We ran PBEsol on HSE06 geometries on a silver-on-zirconium substitution (AgZr) in monoclinic ZrO2 (space group #14) (charge 0, spin 1/2, about C1 symmetry, nucleus: Zr with 7 O at 2.05 to 2.29 Å, 2.12 Å from the atom with the most spin) (remark: a lower, rearranged state exists; the isotropic part is numerically unsure by about 3 MHz; the isotropic part lacks core polarization) and found that its a_iso(⁹¹Zr) is 8.93 MHz.